| Formula | Case | Theory | Remark | Result |
|---|---|---|---|---|
| p(2×2) asymmetric-dimer phase of bare Si(100) | band of the rock of CH3 bonded to N (mixed with the antisymmetric N-C stretch of CH3 bonded to N; the 3rd highest in wavenumber of 3 such; 2 modes per cell) at the reacting site after the step HfCp(NMe2)3 → Hf(C5H5)(NMe2)2* + NMe2*, in-plane cell area of 1.2 nm² | PBEsol | not checked against measurements; the product may have lower forms; rough, from few k-points | infrared band strength per cell, summed over the two in-plane axes 8.0 km/mol |
| hydroxylated α-Al₂O₃(0001) slab bearing 15.3 bridging OH per square nanometer of surface | band of the symmetric Mo-F stretch of F bonded to Mo (mixed with the Al-O stretch of OH bonded to two Al; bend of OH bonded to two Al; one mode per cell) at the reacting site before the step O-H* + O-MoF5* → (O)2MoF4* + HF (earlier: MoF6 binds at O-H and loses F as HF), in-plane cell area of 1.4 nm² | r2SCAN+rVV10 | not checked against measurements; less sure, as it couples to atoms that were held | infrared intensity per cell for polarization perpendicular to the surface 46 km/mol |
| Ru(0001) covered by a quarter monolayer of hcp-hollow O in a (2×2) structure | band of the Ru-C stretch of CH bonded to two C and Ru (mixed with the skeletal bend at CH bonded to two C and Ru; one mode per cell) at the reacting site after the step RuCp2 → Ru(C5H5)* + C5H5*, in-plane cell area of 1.0 nm² | r2SCAN+rVV10 | not checked against measurements; the product may have lower forms | infrared intensity per cell for polarization perpendicular to the surface 0.0 km/mol |
| Si₀.₅Ge₀.₅(100) surface with OH on the dimer Si and H on the dimer Ge, in a zigzag pattern along each row | band of the rock of CH3 bonded to N (the 2nd highest in wavenumber of 3 such; 3 modes per cell) at the reacting site after the step O-H* + Hf(NMe2)4 → O-Hf(NMe2)3* + HNMe2, in-plane cell area of 1.2 nm² | rev-vdW-DF2 | not checked against measurements; one random arrangement of the alloy; the product may have lower forms | infrared intensity per cell for polarization perpendicular to the surface 4.6 km/mol |
| hydroxylated m-HfO₂(1̄11) surface (OH coverage: 2.3 nm⁻² terminal, 2.3 nm⁻² bridging) | band of the antisymmetric Hf-O stretch of O bonded to four Hf (one mode per cell) at the reacting site before the step O-H* + O-Hf(OH)3* → (O)2Hf(OH)2* + H2O (earlier: HfCl4 binds at O-H and loses Cl as HCl, then H2O replaces the grafted group's Cl with OH, releasing HCl (three times)), in-plane cell area of 1.3 nm² | PBEsol | not checked against measurements; less sure, as it couples to atoms that were held | infrared intensity per cell for polarization perpendicular to the surface 2.2 km/mol |
| α-cristobalite SiO2(101) with 4.9 single silanols per nm² | band of the antisymmetric N-H stretch of NH2 bonded to Hf (one mode per cell) at the reacting site after the step O-HfBr3* + NH3 → O-HfBr2(NH2)* + HBr (earlier: HfBr4 binds at O-H and loses Br as HBr), 1.6 nm² cell | PBEsol | not checked against measurements; another conformer than in r2SCAN+rVV10; the product may have lower forms | infrared intensity per cell for polarization perpendicular to the surface 10 km/mol |
| hydrogen-terminated germanium (111) with one hydrogen atom on every surface atom | band of the antisymmetric C-H stretch of CH3 bonded to N (the lower in wavenumber of 2 such; 9 modes per cell) at the reacting site after the step Ge-H* + Hf(NMe2)4 → Ge-Hf(NMe2)3* + HNMe2, in-plane cell area of 1.2 nm² | r2SCAN+rVV10 | not checked against measurements; the product may have lower forms | infrared intensity per cell for polarization perpendicular to the surface 120 km/mol |
| (0001) face of beta-Si₃N₄ carrying 6.0 NH₂ sites and 6.0 NH sites per nm² | band of the antisymmetric N-C stretch of CH3 bonded to N (one mode per cell) at the reacting site after the step N-H* + SiMe2(NMe2)2 → N-SiMe2(NMe2)* + HNMe2, in-plane cell area of 1.5 nm² | PBEsol | not checked against measurements; the product may have lower forms | infrared intensity per cell for polarization perpendicular to the surface 3.0 km/mol |